{"formula": "Ga4TeS3H4", "sg": "P1", "xc": "PBEsol+D3(BJ)", "remark": "doubtful: it relaxed to a cell whose proportions differ from the given one's by over 8%", "computed band gap [eV]": 1.43}
{"formula": "LiNbOsSi", "sg": "F-43m", "xc": "M11", "computed band gap [eV]": 5.12}